- Ag1 Cl6 Co1 Rb2 (P4/mmm, No. 123): r2SCAN+U+rVV10 largest atomic moment 2.60 μB, magnetisation 0.00 T, size of the spin polarisation at Fermi level 0.0 %, lead of parallel spins over the best other order -7 meV per magnetic atom